## gallium nitride, Ga-on-N antisite, charge -1, spin 1/2, about Cs symmetry, nucleus: Ga with 3 N at 1.93 to 1.96 Å and 1 Ga at 2.26 Å, 2.26 Å from the atom with the most spin
PBEsol on HSE06 geometries results
e²qQ/h for ⁶⁹Ga: -7.63 MHz
atomic spin population (Voronoi partitioning): 0.138 electrons